{"formula": "K4RbCsBr6", "sg": "C2/m, no. 12", "xc": "r2SCAN", "average nearest-neighbor distance around Cs (CN = 6) [Å]": 3.567, "average nearest-neighbor distance around Rb (CN = 6) [Å]": 3.474}